{"formula": "underdense amorphous InGaZnO4 of density 4.75 g/cm³", "case": "Ga atom (bonded to 4 O; 3.81 Å from the defect) at interstitial H (charge -1; as H on metal; nearest metals Ga at 1.6 Å, In at 2.9 Å, Zn at 2.9 Å, In at 3.1 Å and Zn at 3.1 Å)", "xc": "HSE06 on r2SCAN geometries", "remark": "such values missed their lab check; a learned potential made the glass; the structure isn't a minimum in HSE06; usually not the lowest form at this charge; includes a lasting rearrangement of the glass", "gallium-71 quadrupolar coupling C_Q [MHz]": -18.0}